{"compound": "Y2InPb3", "space_group": "Cmmm", "method": "r²SCAN", "Im ε_inter at ħω = 3 eV": 14, "Im ε_inter at ħω = 5 eV": 7.0}
{"compound": "AuSb", "space_group": "P6_3/mmc", "method": "r²SCAN", "Im ε_inter at ħω = 3 eV": 12, "Im ε_inter at ħω = 5 eV": 4.9}
{"compound": "Zr3Co2AuAl3", "space_group": "P-62m", "method": "r²SCAN", "Im ε_inter at ħω = 0.5 eV": 13, "Im ε_inter at ħω = 0.75 eV": 22, "Im ε_inter at ħω = 1 eV": 39, "Im ε_inter at ħω = 1.25 eV": 35, "Im ε_inter at ħω = 1.5 eV": 34, "Im ε_inter at ħω = 2 eV": 29}
{"compound": "RbAg2Br6", "space_group": "C2/m", "method": "r2SCAN+rVV10", "Im ε_inter at ħω = 0.5 eV": 2.4, "Im ε_inter at ħω = 0.75 eV": 0.44, "Im ε_inter at ħω = 1 eV": 1.2, "Im ε_inter at ħω = 1.25 eV": 1.3, "Im ε_inter at ħω = 1.5 eV": 3.2, "Im ε_inter at ħω = 2 eV": 1.3}
{"compound": "CaCuAu11", "space_group": "C2/m", "method": "r²SCAN", "Im ε_inter at ħω = 3 eV": 8.4, "Im ε_inter at ħω = 5 eV": 5.2}
{"compound": "Mg4Ag5Ga2", "space_group": "C2/m", "method": "r²SCAN", "Im ε_inter at ħω = 3 eV": 9.4, "Im ε_inter at ħω = 5 eV": 2.3}
{"compound": "Cu2Zn3Al", "space_group": "Fddd", "method": "r²SCAN", "Im ε_inter at ħω = 3 eV": 8.5, "Im ε_inter at ħω = 5 eV": 6.4}
{"compound": "Sc6Ir5In", "space_group": "Immm", "method": "r²SCAN", "Im ε_inter at ħω = 3 eV": 7.9, "Im ε_inter at ħω = 5 eV": 15}
{"compound": "LaY2Sc2", "space_group": "P4/mbm", "method": "r²SCAN", "Im ε_inter at ħω = 3 eV": 8.9, "Im ε_inter at ħω = 5 eV": 3.9}
{"compound": "Mg6Ga12Sn", "space_group": "R-3", "method": "r²SCAN", "Im ε_inter at ħω = 0.5 eV": 162, "Im ε_inter at ħω = 0.75 eV": 121, "Im ε_inter at ħω = 1 eV": 89, "Im ε_inter at ħω = 1.25 eV": 66, "Im ε_inter at ħω = 1.5 eV": 48, "Im ε_inter at ħω = 2 eV": 29}
{"compound": "LaRh2Ge2", "space_group": "P4/nmm", "method": "r²SCAN", "Im ε_inter at ħω = 3 eV": 11, "Im ε_inter at ħω = 5 eV": 8.1}
{"compound": "BaCu3S3", "space_group": "R-3", "method": "r²SCAN", "Im ε_inter at ħω = 3 eV": 4.4, "Im ε_inter at ħω = 5 eV": 4.9}
{"compound": "CaMn7O12", "space_group": "Im-3", "method": "r2SCAN+U", "Im ε_inter at ħω = 3 eV": 1.9, "Im ε_inter at ħω = 5 eV": 6.9}
{"compound": "AlHf4S8", "space_group": "F-43m", "method": "r²SCAN", "Im ε_inter at ħω = 0.5 eV": 22, "Im ε_inter at ħω = 0.75 eV": 13, "Im ε_inter at ħω = 1 eV": 9.4, "Im ε_inter at ħω = 1.25 eV": 3.6, "Im ε_inter at ħω = 1.5 eV": 2.3, "Im ε_inter at ħω = 2 eV": 1.2}
{"compound": "TaPt6In", "space_group": "P4/mmm", "method": "r²SCAN", "Im ε_inter at ħω = 3 eV": 22, "Im ε_inter at ħω = 5 eV": 8.2}
{"compound": "Sc4CoCu2Al", "space_group": "R-3m", "method": "r²SCAN", "Im ε_inter at ħω = 0.5 eV": 71, "Im ε_inter at ħω = 0.75 eV": 43, "Im ε_inter at ħω = 1 eV": 24, "Im ε_inter at ħω = 1.25 eV": 15, "Im ε_inter at ħω = 1.5 eV": 12, "Im ε_inter at ħω = 2 eV": 13}
{"compound": "Ba2Pt4GeAs3", "space_group": "P-4m2", "method": "r²SCAN", "Im ε_inter at ħω = 3 eV": 8.1, "Im ε_inter at ħω = 5 eV": 8.0}
{"compound": "Y2IrGa2", "space_group": "C2/m", "method": "r²SCAN", "Im ε_inter at ħω = 3 eV": 12, "Im ε_inter at ħω = 5 eV": 7.9}
{"compound": "LaRu2Si2", "space_group": "I4/mmm", "method": "r²SCAN", "Im ε_inter at ħω = 0.5 eV": 24, "Im ε_inter at ħω = 0.75 eV": 27, "Im ε_inter at ħω = 1 eV": 22, "Im ε_inter at ħω = 1.25 eV": 13, "Im ε_inter at ħω = 1.5 eV": 12, "Im ε_inter at ħω = 2 eV": 17}
{"compound": "Nb2NiS5", "space_group": "Cmcm", "method": "r2SCAN+rVV10", "Im ε_inter at ħω = 0.5 eV": 10, "Im ε_inter at ħω = 0.75 eV": 8.8, "Im ε_inter at ħω = 1 eV": 7.5, "Im ε_inter at ħω = 1.25 eV": 7.7, "Im ε_inter at ħω = 1.5 eV": 10, "Im ε_inter at ħω = 2 eV": 17}
{"compound": "Nb4Ru5Ir4", "space_group": "I4/m", "method": "r²SCAN", "Im ε_inter at ħω = 0.5 eV": 119, "Im ε_inter at ħω = 0.75 eV": 81, "Im ε_inter at ħω = 1 eV": 68, "Im ε_inter at ħω = 1.25 eV": 54, "Im ε_inter at ħω = 1.5 eV": 50, "Im ε_inter at ħω = 2 eV": 39}
{"compound": "PtRh3Te8", "space_group": "C2/m", "method": "r2SCAN+rVV10", "Im ε_inter at ħω = 3 eV": 12, "Im ε_inter at ħω = 5 eV": 5.5}
{"compound": "SrCa3Pd2", "space_group": "C2/m", "method": "r2SCAN+rVV10", "Im ε_inter at ħω = 3 eV": 4.4, "Im ε_inter at ħω = 5 eV": 2.8}
{"compound": "La2Ni2InAl", "space_group": "Cm", "method": "r²SCAN", "Im ε_inter at ħω = 0.5 eV": 44, "Im ε_inter at ħω = 0.75 eV": 39, "Im ε_inter at ħω = 1 eV": 30, "Im ε_inter at ħω = 1.25 eV": 28, "Im ε_inter at ħω = 1.5 eV": 24, "Im ε_inter at ħω = 2 eV": 19}
{"compound": "Ag2Ga2Bi", "space_group": "P4/mbm", "method": "r²SCAN", "Im ε_inter at ħω = 3 eV": 9.4, "Im ε_inter at ħω = 5 eV": 3.2}
{"compound": "Zr2Be2Cd", "space_group": "Cmmm", "method": "r²SCAN", "Im ε_inter at ħω = 3 eV": 11, "Im ε_inter at ħω = 5 eV": 9.7}
{"compound": "Rh2TaIn", "space_group": "Pmmm", "method": "r²SCAN", "Im ε_inter at ħω = 0.5 eV": 47, "Im ε_inter at ħω = 0.75 eV": 21, "Im ε_inter at ħω = 1 eV": 18, "Im ε_inter at ħω = 1.25 eV": 15, "Im ε_inter at ħω = 1.5 eV": 16, "Im ε_inter at ħω = 2 eV": 18}
{"compound": "CaCo4P2", "space_group": "P4_2/mnm", "method": "r²SCAN", "Im ε_inter at ħω = 0.5 eV": 53, "Im ε_inter at ħω = 0.75 eV": 40, "Im ε_inter at ħω = 1 eV": 42, "Im ε_inter at ħω = 1.25 eV": 36, "Im ε_inter at ħω = 1.5 eV": 32, "Im ε_inter at ħω = 2 eV": 19}
{"compound": "TiV2C3", "space_group": "C2/m", "method": "r²SCAN", "Im ε_inter at ħω = 0.5 eV": 56, "Im ε_inter at ħω = 0.75 eV": 24, "Im ε_inter at ħω = 1 eV": 15, "Im ε_inter at ħω = 1.25 eV": 15, "Im ε_inter at ħω = 1.5 eV": 13, "Im ε_inter at ħω = 2 eV": 17}
{"compound": "La4Au2O", "space_group": "Cmce", "method": "r²SCAN", "Im ε_inter at ħω = 0.5 eV": 46, "Im ε_inter at ħω = 0.75 eV": 39, "Im ε_inter at ħω = 1 eV": 31, "Im ε_inter at ħω = 1.25 eV": 29, "Im ε_inter at ħω = 1.5 eV": 23, "Im ε_inter at ħω = 2 eV": 14}
{"compound": "Y2MgZn7", "space_group": "P-4m2", "method": "r²SCAN", "Im ε_inter at ħω = 0.5 eV": 66, "Im ε_inter at ħω = 0.75 eV": 44, "Im ε_inter at ħω = 1 eV": 24, "Im ε_inter at ħω = 1.25 eV": 14, "Im ε_inter at ħω = 1.5 eV": 9.8, "Im ε_inter at ħω = 2 eV": 10}
{"compound": "Pd2ZnSi2", "space_group": "C2/m", "method": "r²SCAN", "Im ε_inter at ħω = 3 eV": 14, "Im ε_inter at ħω = 5 eV": 7.2}